| compound | case | method | remark | ¹¹⁵In quadrupolar coupling constant C_Q [MHz] |
|---|---|---|---|---|
| amorphous InGaZnO4 (cooled at 270 K/ps) | In atom (bonded to 6 O; 3.49 Å from the defect) at an O vacancy holding two H (charge +2; as one H on metal and a hydroxyl; the missing O was bonded to 3 Zn; nearest metals Zn at 1.8 Å, Zn at 2.2 Å, Zn at 2.5 Å, Zn at 3.2 Å and In at 3.7 Å) | HSE06 on r²SCAN geometries | such values missed their lab check, which had only other elements; a learned potential made the glass | 166 |